Measurements on Sc2Ge2O7 (C2/m) find a refractive index of 1.847.
Task: estimate the PBEsol result for Sc2Ge2O7 [P43212].
Answer: lowest optical phonon frequency at Γ (imaginary shown as negative) 85.81 cm⁻¹, average electronic part of the relative permittivity 4.250, zero-frequency electronic refractive index (directional average) 2.062 and optical anisotropy Δn (ne − no) -0.019

Q: What does PET-OMat-S (machine-learned potential) give for trigonal Zn4Cd2Se3Te3 [P3m1, trigonal]?
A: The lowest optical phonon frequency at Γ (imaginary shown as negative) is 17.49 cm⁻¹.

Q: What does r2SCAN+D3(BJ) give for orthorhombic CS2 [Pnma, orthorhombic]?
A: The lowest optical phonon frequency at Γ (imaginary shown as negative) is 21.99 cm⁻¹.

Q: What does PBEsol give for IrCo6Pt [P-6m2]?
A: The lowest optical phonon frequency at Γ (imaginary shown as negative) is 94.23 cm⁻¹.

Task: estimate the PBEsol result for TiMoCo8Al2 [P3m1].
Answer: lowest optical phonon frequency at Γ (imaginary shown as negative) 56.63 cm⁻¹

Task: estimate the r2SCAN+D3(BJ) result for monoclinic C20H8S2 [P21/c, monoclinic].
Answer: lowest optical phonon frequency at Γ (imaginary shown as negative) 32.30 cm⁻¹

Task: estimate the MACE-MPA-0 (machine-learned potential) result for trigonal NiPtCoSi6 [P3m1, trigonal].
Answer: lowest optical phonon frequency at Γ (imaginary shown as negative) 43.79 cm⁻¹

Task: estimate the PBEsol result for cubic Ti3ZnLi2O8 [P213, cubic] (+1.6% biaxial strain in the (001) plane, other dimensions held).
Answer: lowest optical phonon frequency at Γ (imaginary shown as negative) 83.19 cm⁻¹, average electronic part of the relative permittivity 4.954 and zero-frequency electronic refractive index (directional average) 2.226

Task: estimate the SevenNet-0 (machine-learned potential) result for HfZr3VO10 [R3m].
Answer: lowest optical phonon frequency at Γ (imaginary shown as negative) 73.19 cm⁻¹

Q: What does PBEsol give for orthorhombic Al4Ga4P5As3 [Pmm2, orthorhombic]?
A: The lowest optical phonon frequency at Γ (imaginary shown as negative) is 67.73 cm⁻¹, the average electronic part of the relative permittivity is 10.24, the onset energy of strong light absorption (abs. coeff. 10/μm) is 2.494 eV, the reflectance at 589 nm is 34.63 %, the refractive index at 589 nm is 3.855 and the imaginary part of the refractive index at 589 nm is 0.123.

Task: estimate the BEEF-vdW result for rhombohedral RhNaS2 [R3m, rhombohedral].
Answer: lowest optical phonon frequency at Γ (imaginary shown as negative) 161.1 cm⁻¹

Q: What does PET-OMAD-S (machine-learned potential) give for tetragonal Ge2Sn2Se3Te [P4mm, tetragonal]?
A: The lowest optical phonon frequency at Γ (imaginary shown as negative) is -85.72 cm⁻¹.

Q: What does rVV10 give for triclinic MnC18N5H16O4 [P-1, triclinic] (+4.5% uniaxial strain along [001], other dimensions held)?
A: The lowest optical phonon frequency at Γ (imaginary shown as negative) is 31.38 cm⁻¹.

Q: What does PET-OMat-S+D3(BJ) (machine-learned potential) give for monoclinic C2N2O6S2 [C2/c, monoclinic] (at 4.5 GPa)?
A: The lowest optical phonon frequency at Γ (imaginary shown as negative) is 75.60 cm⁻¹.

Q: What does PBEsol give for hexagonal Zn3Ir2Y [P6/mmm, hexagonal]?
A: The lowest optical phonon frequency at Γ (imaginary shown as negative) is 69.00 cm⁻¹.

Q: What does SevenNet-0 (machine-learned potential) give for trigonal TaTiScO6 [P-31c, trigonal]?
A: The lowest optical phonon frequency at Γ (imaginary shown as negative) is -38.12 cm⁻¹.

Q: What does PET-OMat-S (machine-learned potential) give for rhombohedral BiCsSSe [R3m, rhombohedral]?
A: The lowest optical phonon frequency at Γ (imaginary shown as negative) is 38.84 cm⁻¹.

Task: estimate the MACE-MPA-0 (machine-learned potential) result for tetragonal UAsTe [P4/nmm, tetragonal] (+3% biaxial strain in the (001) plane).
Answer: lowest optical phonon frequency at Γ (imaginary shown as negative) 53.65 cm⁻¹

Q: What does HSE06 give for cubic TiMg6O8 [Fm-3m, cubic] (+2% uniaxial strain along [001])?
A: The lowest optical phonon frequency at Γ (imaginary shown as negative) is 179.2 cm⁻¹.

Task: estimate the PBEsol result for YPt2Ge2 [P4/nmm].
Answer: lowest optical phonon frequency at Γ (imaginary shown as negative) 48.75 cm⁻¹

Q: What does SevenNet-0+D3(BJ) (machine-learned potential) give for monoclinic Si2H2Cl4 [P21/c, monoclinic] (at 4 GPa)?
A: The lowest optical phonon frequency at Γ (imaginary shown as negative) is 41.91 cm⁻¹.

Q: What does PBEsol give for orthorhombic Co4Ir2MoNb [Amm2, orthorhombic]?
A: The lowest optical phonon frequency at Γ (imaginary shown as negative) is 110.8 cm⁻¹.

Task: estimate the r2SCAN result for CaAuP [I-4m2].
Answer: lowest optical phonon frequency at Γ (imaginary shown as negative) 51.06 cm⁻¹

Q: What does MACE-MPA-0 (machine-learned potential) give for trigonal PbCd2Se2Te [P3m1, trigonal]?
A: The lowest optical phonon frequency at Γ (imaginary shown as negative) is 12.43 cm⁻¹.